First-principles data

DFT-r2SCAN predicts that a dilute Ti solute in CoNb2N3 (P-62m) has a solution energy of Ti on the Nb site of -3.89 eV, an enthalpy of solution of Ti substituting for Nb at the solubility limit of 0.53 eV and a volume change per Ti atom substituting for Nb of -2.6 Å3.